Simulation summary

Co6HgSn (R-3m) by PBEsol -> theoretical band gap 0.0 eV
stannite-type copper cadmium tin selenide, +2% biaxial strain in the (001) plane by PBE -> theoretical band gap 0.0 eV [measured: unstrained Cu2CdSnSe4 (I-42m): band gap 0.9 eV]